orthorhombic rubidium thallium arsenide (Rb2TlAs) (Amm2, no. 38) was studied in v2-sregTM (remark: doubtful), where its orientationally averaged effective hole mass (harmonic average) equals 0.645 mₑ.
Within MACE-MPA-0 (machine-learned potential), orthorhombic intermetallic FeRh6Pd (Pmm2, no. 25) (remark: not the ground state; without LO-TO splitting) is found to have a highest phonon wavenumber at q = 0 (without LO–TO splitting) of 225 cm⁻¹.
Within vdW-DF-cx, cubic intermetallic Fe3Zn (Fm-3m, no. 225) is found to have an atomic volume of 12 A^3/atom.
Within GGA-PBEsol, trigonal ordered AgIn0.5Ga0.5O2 (P-3m1, no. 164) is found to have an elastic tensor component C33 of 376.5 GPa, an elastic tensor component C44 of 12.78 GPa and a ν (Hill average) of 0.378.
Within r²SCAN+D4, tetragonal Yb4P2O (I4/mmm, no. 139) (remark: 4f levels left out) is found to have a calculated bandgap energy of 1.3 eV.
Within LAK, monoclinic HgCN2 (P2_1/c, no. 14) is found to have a lowest photon energy hν with α ≥ 10 μm⁻¹ of 3.356 eV, a reflectance at 589 nm of 15.78 %, a refractive index at 589 nm of 2.318, an extinction coefficient k at 589 nm of 0.000, a refractive index at 193 nm of 2.234 and an extinction coefficient k at 193 nm of 1.125.
Within GGA-PBEsol, Ir3Si2 (P-3m1) (+1% biaxial strain in the (0001) plane) is found to have a density of states within about 0.2 eV of the Fermi energy of 0.203 states/eV per atom, a strain energy per atom of 3.084 meV atom⁻¹ and an average in-plane stress (σxx + σyy)/2 (tensile > 0) of 3.626 GPa.
Within r²SCAN, orthorhombic PbSiGe2 (Pmm2, no. 25) is found to have a maximum distance from Si to its first-shell neighbors of 2.648 Å.